Computed values

Cs2NaUCl6 in Fm-3m was studied in OFR2, where its average volume per atom equals 31 Å³/atom. Within r2SCAN, substitutional Ta on the Mo site in MoMgF6 in R-3, rhombohedral (1 out of 4) is found to have a net μ_spin per cell of 7 Bohr magnetons and a maximum atom-resolved spin moment of 2.030 Bohr magnetons. Within r2SCAN, a neutral In monovacancy (site 1 of 6) in AlIn6P5Sb2 in P1, triclinic (28-site supercell, all Δμ = 0 relative to the elemental phases) is found to have a defect formation enthalpy ΔHf of 3.0 eV. Within HSE06, AcLi2BS4 (100) in I-42m, tetragonal (15.8 Å thin film) is found to have a computed VBM–CBM gap of 2.8 eV. A slab cut parallel to the (001) plane of Al5Se8 (approx. thickness 10 Å, S instead of the outermost Se) was studied in PBEsol, where its density of states within about 0.2 eV of the Fermi energy equals 0.263 states/eV per atom. A neutral Mg monovacancy (site 1 of 3) in Ta3Mg5N8 in R-3m, rhombohedral (32-atom supercell) was studied in r²SCAN+D3(BJ)-ATM, where its density of states within about 0.4 eV of the Fermi energy equals 0.017 states/eV per atom. A neutral S monovacancy (site 2 of 3) in Zn8S3Se3Te2 in P3m1, trigonal (48-site supercell, all Δμ = 0 relative to the elemental phases) was studied in LDA (remark: doubtful: it includes the strain energy of another functional's geometry), where its defect formation enthalpy ΔHf equals 4.4 eV. The (100) surface of NbW2Mo4 in Fmmm (6.3 Å film) was studied in HSE06, where its WF equals 3.9 eV. A neutral Mg monovacancy (11-fold site) in Bi2Au3Mg8 in Cmmm, orthorhombic (26-site supercell, all Δμ = 0 relative to the elemental phases) was studied in r2SCAN, where its defect formation enthalpy ΔHf equals 1.3 eV. A neutral Zn monovacancy in Ga4ZnIr in I4/mcm, tetragonal (24-site supercell, all Δμ = 0 relative to the elemental phases) was studied in HSE06 (remark: doubtful: it includes the strain energy of another functional's geometry), where its defect formation enthalpy ΔHf equals 0.9 eV. Within r²SCAN-L, substitutional Nb on the Mo site (site 1 of 3) in MoHfN2 in P312, trigonal (1 out of 9) is found to have a density of states within about 0.4 eV of the Fermi energy of 0.324 states/eV per atom. Within SOGGA, substitutional Se on the As site (site 2 of 2) in Ga7PAs2Sb4 in Cm, monoclinic (1 out of 6) (remark: doubtful: it includes the strain energy of another functional's geometry) is found to have a substitutional energy of 0.0 eV. PtLa2MgO6 in P2_1/c, monoclinic was studied in EV93, where its hole effective mass mh* harmonically averaged over directions equals 2.125 mₑ. A neutral S-on-Te antisite defect (site 1 of 6) in Zn2Cd5STe6 in P1, triclinic (28-site supercell, all Δμ = 0 relative to the elemental phases) was studied in PBEsol, where its defect formation enthalpy ΔHf equals -0.5 eV. WTiHf4 in Amm2, orthorhombic was studied in PBEsol, where its density of states within about 0.4 eV of the Fermi energy equals 1.308 states/eV per atom and its E_mix (ref. Ti5W and Hf5W, both Cmmm) equals 31.46 meV/atom. Within MACE-MPA-0 (machine-learned potential), Hg4CdSe2Te3 in R3m, rhombohedral is found to have a Voigt–Reuss–Hill shear modulus of 13.48 GPa, a VRH-averaged elastic modulus E of 36.05 GPa, a single-crystal elastic constant C11 of 60.58 GPa, a single-crystal elastic constant C12 of 28.52 GPa, a single-crystal elastic constant C13 of 22.96 GPa and a single-crystal elastic constant C33 of 63.32 GPa. Sc5Si3 in P6_3/mcm, hexagonal was studied in HSE06, where its density of states within about 0.4 eV of the Fermi energy equals 0.433 states/eV per atom. Within PET-OMAD-S (machine-learned potential), a neutral Hf monovacancy (site 3 of 3) in Sn2Hf3Se5Te5 in P1, triclinic (30-site supercell, all Δμ = 0 relative to the elemental phases) (remark: doubtful: it includes the strain energy of another functional's geometry) is found to have a defect formation enthalpy ΔHf of 4.6 eV. A neutral Se monovacancy (site 4 of 4) in SnZrHf2Se8 in P2/m, monoclinic (24-atom supercell) was studied in HISS, where its density of states within about 0.4 eV of the Fermi energy equals 0.244 states/eV per atom. Within r²SCANh, Cd2MgS3 in Cc is found to have a computed VBM–CBM gap of 2.9 eV. HCrO2 in Pc was studied in BEEF-vdW, where its maximum atom-resolved spin moment equals 2.760 Bohr magnetons. AuMn2Zr3 in P4/mmm, tetragonal was studied in PBEsol, where its density of states within about 0.4 eV of the Fermi energy equals 0.907 states/eV per atom. Within vdW-DF-C09, TiNi6SiGe3 in P-6m2, hexagonal (remark: doubtful: it includes the strain energy of another functional's geometry) is found to have an E_mix (ref. Ni6TiGe4 and Ni6TiSi4, both P-6m2) of -19.73 meV/atom. Within LDA, the (100) surface of Fr2AsOF5 in I4mm (12.7 Å film) is found to have an ionization potential (IP) of 6.0 eV.